Computed values

Within rev-vdW-DF2, tricarbonyl(2,3-dimethylbutadiene)ruthenium adsorbed on bare Co(0001) (undissociated, 0.68 molecules/nm²) (remark: the same calculation in r2SCAN+rVV10 missed its lab check) is found to have an adsorption energy (negative if bound) of -2.62 eV.